Simulation summary

formula, space group, theory, shear modulus of elasticity [GPa], E-modulus [GPa]
hexagonal Pr3MnBi5, "P63/mcm, No. 193", r²SCAN, 15, 42